an isolated pair of neutral S and Cu atoms, lowest electronic state found, relative to the separate atoms | scalar-relativistic PBE0 (remark: not checked against measurements) | interaction energy (1.1 Å apart): 35.67 eV | interaction energy (1.2 Å apart): 21.77 eV | interaction energy (1.3 Å apart): 12.64 eV | interaction energy (1.4 Å apart): 6.595 eV | interaction energy (1.5 Å apart): 2.652 eV | interaction energy (1.6 Å apart): 0.147 eV
uncovered (110) face of tungsten, surface W atom (bonded to 10 W, and to Cl of the adsorbate; level with the adsorbate-free surface's top heavy atom; one of 4 alike) beside reacted AlCl3 (split into AlCl (on W) and 2 × Cl (on W)), coverage 0.88 per nm² | r2SCAN ΔSCF on r2SCAN+rVV10 geometries (remark: its lab check passed, but had no case like this; other products may be lower) | core-level W 4f7/2 binding energy (from the Fermi level, calibrated to one measured line): 31.24 eV | core-level W 4f7/2 binding-energy shift (relative to the substrate's own line): -0.15 eV | initial-state part of the W 4f7/2 shift (relative to the substrate's own line): 0.01 eV | final-state (screening) part of the W 4f7/2 shift (relative to the substrate's own line): -0.16 eV
the gas-phase dissociative electron attachment e⁻ + ZnMe(NMe2) → ZnMe⁻ + NMe2 | B2GP-PLYP-D3(BJ)//ωB97X-D3(BJ) (remark: not checked against measurements) | thermochemical threshold energy at 0 K: 2.21 eV
β-Si₃N₄ (P6₃/m, No. 176), tin substitutional on silicon (SnSi), neutral | GGA-PBEsol (remark: its small supercell probably lowers the symmetry) | on-site force constant of Sn (softest direction): 25.2 eV/Å² | on-site force constant of Sn (intermediate direction): 30.6 eV/Å² | on-site force constant of Sn (stiffest direction): 35.1 eV/Å²
amorphous Si₄₀C₄₄H₆₀ (SiC:H, [H] = 42 at.%), one Xe atom | r2SCAN+rVV10 (remark: not checked against measurements; the glass is a bond-switching model; in some cells the top is approximate, as no saddle converged) | barrier to permeation (highest point of the easiest path through the glass, relative to the free gas, median over 5 cells): 3.67 eV | barrier to permeation with zero-point energy (highest point of the easiest path through the glass, relative to the free gas, median over 5 cells): 3.69 eV | barrier to diffusion (highest point of the easiest path through the glass, relative to the lowest site, median over 5 cells): 3.28 eV | barrier to diffusion with zero-point energy (highest point of the easiest path through the glass, relative to the lowest site, median over 5 cells): 3.28 eV
gas-phase reaction BiH2(OMe) → BiH + MeOH | PBE0-D3(BJ) (remark: not checked against measurements; the products need a change of spin) | activation enthalpy at 298 K (one step): 145.1 kJ/mol | activation entropy at 298 K and 1 bar (one step): 3 J/(mol K)
α-quartz GeO2 (P3121), interstitial Si | r²SCAN (remark: the spin is unsure; a lower state may be missing; the guest may have taken a host atom's site; this charge state isn't settled) | local moment on the Si atom (charge +3, in its PAW sphere): 0.00 μB
bond scission of adsorbed HCOO that gives CO₂* and H* on ruthenium (0001) | optB88-vdW//rev-vdW-DF2 (remark: not checked against measurements) | reaction energy (each species adsorbed separately): 0.33 eV
Pca21-phase HfO₂ doped with 3.12% La and 3.12% Al (cation-site basis) and containing 1.56% compensating O vacancies (O-site basis), stress-free, one quasi-random Hf30LaAlO63 cell, uniform polarization reversal with oxygen crossing the cation planes, through Pbcm | r2SCAN+rVV10 | volume per cation site (at the transition state): 32.51 Å³ | theoretical band gap (at the transition state): 4.04 eV
monoclinic Ga₂O₃, chlorine substitutional on oxygen next to a beryllium substitutional on gallium (ClO–BeGa), charge 0, at a 4-fold site of Ga and a 3-fold site of O, Cs symmetry, local vibrational mode: the highest of 2 | PBEsol at r2SCAN's lattice (remark: its lab check passed, but had no case like this) | harmonic wavenumber: 863 cm-1
bare Cu(111), reaction [C4H9S]* + HfI4 → I* + [C4H9S]HfI3 at a full inhibitor layer of butanethiol (bound by BuSH → C4H9S* + ½ H2; 6.1 per nm²), 1.48 nm² cell | r2SCAN+rVV10 (remark: not checked against measurements; a higher saddle may lie on the way; a surface atom is drawn up, over an unknown barrier; an inhibitor lifts off the surface, over an unknown barrier; includes a rearrangement of the surface; the top may be a constrained point on the way into the layer) | transition-state energy (relative to the separated reactants): 2.44 eV
KAu₄Sn₂ (I-4c2, No. 120), r2SCAN structure | LAK | ballistic conductance per area (across the (001) plane): 0.486 ×10¹⁵ S/m² | ballistic conductance per area (across the (100) plane): 0.336 ×10¹⁵ S/m² | ballistic conductance per area (across the (110) plane): 0.341 ×10¹⁵ S/m² | ballistic conductance per area (across the (101) plane): 0.442 ×10¹⁵ S/m² | ballistic conductance per area (across the (111) plane): 0.419 ×10¹⁵ S/m²